Computed values

We ran PBEsol on r2SCAN+rVV10 geometries on a slab model of the orthorhombic Pca21 ZrO2 (101) surface (free-standing, 8 cation layers) (polar axis along c, 1 × (O → 2 F) per face per 37 Å² cell, face polarity as cut) (remark: not checked against measurements; the film left that phase as it relaxed, and what it became depends on the search) and found that its excess energy per surface area (mean of both faces, relative to the crystal and free HF and H2O at 0 K) is 0.304 J/m², its energy relative to the bulk monoclinic (P21/c) phase and free HF and H2O at 0 K is 140.2 meV per cation, its energy change from the bare film (per O replaced by 2 F, taking up HF and giving off H2O, negative if favorable) is -3.425 eV and its vacuum level at the polarization's positive face minus that at its negative face is 0.00 eV.
When Co(EtCp)2 adsorbed on hydroxylated α-Al2O3(0001), with 15.3 bridging OH per nm² (molecularly adsorbed at 0.73 per nm²) is calculated with rev-vdW-DF2//r2SCAN+rVV10 (remark: not checked against measurements), the adsorption energy (negative if bound) is -0.86 eV.
When an O atom (bonded to 1 In, 1 Ga and 2 Zn at 1.86 to 2.34 Å) in amorphous InGaZnO4 of low density (4.75 g/cm³) (defect-free, quenched sample 8) is calculated with r2SCAN with semicore states (remark: such values missed their lab check; a learned potential made the glass), the quadrupole coupling C_Q of ¹⁷O is 2.80 MHz.
When the elementary step Al(Me-AMD)I* → AlI* + Me-AMD* over the Al–Ir-terminated (110) surface of IrAl (Me-amd: N,N'-dimethylacetamidinate) is calculated with RPBE//rev-vdW-DF2 (remark: this method puts whole depositions too far uphill), the reaction energy (each species adsorbed separately) is 0.64 eV.
When Rh replacing Si (Rh_{Si}) in beta-silicon nitride in P63/m (net spin moment: 2 μB for charge -1, 3 μB for charge -2) is calculated with HISS (remark: this method missed its lab check), the transition level above valence band (-1/-2) is 3.54 eV and the transition level below conduction band (-1/-2) is 3.08 eV.
We ran DFT (r2SCAN) on a freestanding 0.73 nm thick membrane with (11-20) surface orientation, made of tantalum mononitride in P-6m2 (at 300 K, for charge transport in the [0001] direction in a slab of 5 atomic planes) (remark: not checked against measurements; magnetic here, unlike the bulk, perhaps spuriously; functionals differ widely on its moments; very sensitive to the Fermi level) and found that its ballistic conductance per width is 4.88 G₀/nm, its ballistic conductance per cross-sectional area is 0.515 ×10¹⁵ S/m², its ratio to the bulk's ballistic conductance per area is 21.8, its ratio to the bulk's conductivity (at the same constant relaxation time) is 23.3 and its share of the ballistic conductance in the better-conducting spin channel is 50 %.
When Si replacing N (Si_{N}) in α-gallium(III) nitride (net magnetization 1 μB (q = +2), 2 μB (q = +1), metastable geometry for q = +1) is calculated with hybrid DFT (HSE06) (remark: it has rearranged away from the named sites; one charge is never the lowest (negative U); the same atoms are lower as another defect; from an extrapolated curve; such barriers missed their lab check, and real ones can be far lower), the classical capture barrier from the configuration-coordinate curves (electron capture at charge +2) is 0.00 eV.
We ran rev-vdW-DF2//r2SCAN+rVV10 on the reaction SiMe3(NMe2) → SiMe3* + NMe2* (SiMe3(NMe2) = (dimethylamino)trimethylsilane) on bare a-HfO2 (surface cell area 1.19 nm²) (remark: not checked against measurements; one patch of a glass that a learned potential made) and found that its reaction energy (from the separated reactants to the adsorbed products, with the surface annealed) is -2.24 eV.
We ran r2SCAN+rVV10//rev-vdW-DF2 on TiI2* + H* → TiI* + HI* over the Al-terminated γ-TiAl (110) surface (remark: this method puts whole depositions too far uphill; the energy of spin polarization is rev-vdW-DF2's; the slab's lower magnetic state isn't used) and found that its reaction energy (each species adsorbed separately) is 2.61 eV.
When an excess La atom dissolved in P-doped SiO2 glass with P:Si of 1:8 (charge state q = +1, lowest-energy site per supercell, averaged over supercells) is calculated with DFT (r2SCAN) (remark: this method missed its lab check; the glass is a bond-switching model), the distance from La to its nearest atom is 2.16 Å.
When an ordered substitutional alloy with Zn occupying 1/8 of the Al sites in aluminum nitride in P63mc (wurtzite, charge-neutral Al7ZnN8 supercell, space group P3m1, uniaxial tension along [0001], other stress components relaxed) is calculated with DFT (PBEsol), the true tensile stress (at 1% tensile strain) is 2.13 GPa, the true tensile stress (at 2.5% tensile strain) is 6.45 GPa, the true tensile stress (at 5% tensile strain) is 14.7 GPa, the true tensile stress (at 7.5% tensile strain) is 22.6 GPa, the true tensile stress (at 10% tensile strain) is 29.8 GPa and the true tensile stress (at 12.5% tensile strain) is 35.6 GPa.
We ran ωB97M-V/C-PCM//B3LYP-D4 with no outer waters on the formation of [Si(C6H4NO2)(OH)3] and H2O from [Si(OH)4] and C6H5NO2 in aqueous solution (ligand, in any protonation state: picolinate) (remark: not checked against measurements, and ωB97M-V/SMD's mean absolute error on binding constants is 8.1 log units) and found that its log10 of the equilibrium constant at 25 °C is -2.1.